## ordered Cd0.5Zn0.5S0.5Se0.5 [#25], biaxially strained by +2.25% in the (100) plane
MACE-MPA-0 (machine-learned potential) results
mean atomic volume: 25.6 Å³ per atom

## platinum palladium sulfide PtPdS4, isolated sheet
PBE0@PBE results
ionization potential (IP): 7.16 eV

## ordered In0.75Ga0.25Se, isolated sheet
HSE06@PBE results
computed bandgap energy: 2.10 eV

## ordered Sn1.5Si1.5N4 [#174]
PET-MAD-S 1.6+D3(BJ) (machine-learned potential) results
G_Hill: 67.35 GPa
Hill-averaged Young's modulus: 172.9 GPa
elastic tensor component C11: 210.0 GPa
elastic tensor component C12: 104.7 GPa
elastic tensor component C13: 55.53 GPa
elastic tensor component C33: 361.4 GPa

## Ti-Nb-Co compound Ti2NbCo9 [#65], +3.6% [100] uniaxial strain
r2SCAN results
lattice parameter along the a axis: 5.218 Å
b lattice parameter: 15.10 Å
unit cell dimension c: 3.498 Å
density: 8.663 g cm⁻³
mean distance to the closest neighbouring atom: 2.500 Å
minimum first-shell distance around Nb: 2.535 Å

## 2H-Si0.5Ge0.5, biaxially strained by +1.2% in the (11-20) plane
GFN1-xTB (tight binding) results
min. optical phonon freq. at Γ (imag. as negative): 64.70 cm^-1

## marcasite ferrous disulfide, biaxially strained by -1.5% in the (001) plane
WC results
effective mass of electrons: 1.47 m_0

## In3Ga2P4As [R3m], +1.5% uniaxial strain along [0001], other dimensions held
SevenNet-0 (machine-learned potential) results
energy relative to the unstrained structure: 1.664 meV/atom
σ (uniaxial, tension positive): 1.429 GPa

## yttrium aluminum nitride YAlN2 [#187]
PBEsol results
min. optical phonon freq. at Γ (imag. as negative): -350.6 cm^-1

## ordered Cd0.5Zn0.5Se [#160]
PBEsol results
density: 5.553 g cm⁻³
mean distance to the closest neighbouring atom: 2.488 Å
lattice parameter along the a axis: 4.128 Å
unit cell dimension c: 20.41 Å
minimum distance from Cd to any other atom: 2.592 Å

## ordered InSe0.5S0.5, isolated sheet
LDA results
remark: doubtful
electron affinity: 4.69 eV

## ordered BaZr0.5Ti0.5O3 [#99]
PBE results
mean atomic volume: 14.2 Å³ per atom